DFT results

Crystal	Space group	Method	Surface energy of the most stable facet and termination [J/m^2]	Work function of the most stable termination of the lowest-energy surface [eV]
hexagonal Zr$_5$C$_4$Sb	P6$_3$/mmc, hexagonal	DFT-r2SCAN	0.51	4.98